First-principles data

1. Sr2Ag5Al3 (C222), Cd substituting for Ag (site 4 of 4), 1 in 15: DFT-r2SCAN density of states within about 0.4 eV of the Fermi energy 0.328 states/eV per atom
2. Sb2Se2Te (R3m), point defect Bi_Sb (next to 6 Se), 1/14 substitution: DSH calculated largest gap near EF 0.593 eV, calculated HOMO-LUMO energy gap ΔEHL 0.593 eV